{"compound": "rhombohedral Cs3B7O12", "space_group": "R3m, rhombohedral", "method": "DFT (PBEsol)", "largest longitudinal piezoelectric stress coefficient [C/m²]": 0.85, "hydrostatic piezoelectric coefficient [pC/N]": 6.3, "largest coupling of a longitudinal thickness vibration [%]": 10.0, "least principal strain coefficient in a field along the polar axis [pC/N]": -1.0}
{"compound": "orthorhombic barium zinc orthosilicate", "space_group": "Pna2_1, orthorhombic", "method": "r2SCAN meta-GGA", "largest longitudinal piezoelectric stress coefficient [C/m²]": 0.28, "largest longitudinal piezoelectric strain coefficient [pC/N]": 3.9, "largest longitudinal piezoelectric voltage coefficient [mV m/N]": 40.7, "largest piezoelectric shear coefficient [pC/N]": 7.6, "hydrostatic piezoelectric coefficient [pC/N]": 0.1, "largest coupling of a longitudinal thickness vibration [%]": 0.6}
{"compound": "MgNiP2O7", "space_group": "Cc", "method": "r2SCAN+U", "largest longitudinal piezoelectric stress coefficient [C/m²]": 1.28, "hydrostatic piezoelectric coefficient [pC/N]": 2.1}
{"compound": "wurtzite lanthanum nitride", "space_group": "P6_3mc, hexagonal", "method": "r2SCAN meta-GGA", "largest longitudinal piezoelectric stress coefficient [C/m²]": 1.99, "largest longitudinal piezoelectric strain coefficient [pC/N]": 82.7, "largest longitudinal piezoelectric voltage coefficient [mV m/N]": 234.1, "largest piezoelectric shear coefficient [pC/N]": 86.8, "hydrostatic piezoelectric coefficient [pC/N]": 24.0, "largest coupling of a longitudinal thickness vibration [%]": 21.3}
{"compound": "rhombohedral Ba7HfTi6O21", "space_group": "R3, rhombohedral", "method": "r2SCAN meta-GGA", "largest longitudinal piezoelectric stress coefficient [C/m²]": 5.96, "largest longitudinal piezoelectric strain coefficient [pC/N]": 90.5, "largest longitudinal piezoelectric voltage coefficient [mV m/N]": 94.6, "largest piezoelectric shear coefficient [pC/N]": 178.7, "hydrostatic piezoelectric coefficient [pC/N]": 23.0, "largest coupling of a longitudinal thickness vibration [%]": 37.7}
{"compound": "Bi3Fe2GaO9", "space_group": "Cc", "method": "r2SCAN+U", "largest longitudinal piezoelectric stress coefficient [C/m²]": 5.06, "largest longitudinal piezoelectric strain coefficient [pC/N]": 114.1, "largest piezoelectric shear coefficient [pC/N]": 222.4, "hydrostatic piezoelectric coefficient [pC/N]": 29.4, "largest transverse coefficient e31,f of a clamped film [C/m²]": 6.79}
{"compound": "GaAlO3", "space_group": "Pna21", "method": "r2SCAN meta-GGA", "largest longitudinal piezoelectric stress coefficient [C/m²]": 0.94, "largest longitudinal piezoelectric strain coefficient [pC/N]": 3.6, "largest longitudinal piezoelectric voltage coefficient [mV m/N]": 30.8, "largest piezoelectric shear coefficient [pC/N]": 6.5, "hydrostatic piezoelectric coefficient [pC/N]": 1.5, "largest coupling of a longitudinal thickness vibration [%]": 2.2}